Computed values

At the rev-vdW-DF2 level, InB7N8 (Amm2) (at 2 GPa) shows a unit cell dimension a of 2.591 Å, a cell length b of 12.27 Å, a lattice parameter c of 9.359 Å, a crystal density of 3.378 g/cm3, a mean nearest-neighbor separation of 1.479 Å and a smallest first-neighbour distance of nitrogen of 1.346 Å.
At the PBEsol level, CuPt-ordered In₀.₅Ga₀.₅P (R3m, rhombohedral) ((0001) biaxial strain, ε = -0.75%) shows an orientationally averaged effective hole mass (harmonic average) of 0.134 m₀.
According to PW91, CsLi3S2 (P-3m1) (-1% biaxial strain in the (0001) plane) has an electron effective mass m* of 0.44 m₀.
According to LAK, NaFeP₂S₇ (C2, monoclinic) has a highest spin moment of any atom of 2.789 μ_B.
According to MACE-MPA-0 (machine-learned potential), LaYAl₂O₆ (I4̄2m, tetragonal) (uniaxial strain ε = -1.5% along [001]) has a volume per atom of 10.7 Å^3/atom.
According to r2SCAN, NaLiFe₂F₆ (Amm2, orthorhombic) (AFM, alternating (100) planes) has a net magnetization of 0.00 μ_B/atom.
According to LDA, Be₂SnSiN₄ (Aem2, orthorhombic) has a crystal density of 4.878 g/cm3, a mean nearest-neighbor separation of 1.766 Å, a unit cell dimension a of 5.991 Å, a cell length b of 5.945 Å and a lattice parameter c of 8.443 Å.
According to PBE, ordered Ga₀.₇₅Al₀.₂₅P (R3m, rhombohedral) ((0001) biaxial strain, ε = +1.2%) has an orientationally averaged effective hole mass (harmonic average) of 0.254 m₀, a strain energy Es of 3.177 meV/atom and a mean in-plane stress σ∥ (positive = tensile) of 2.114 GPa.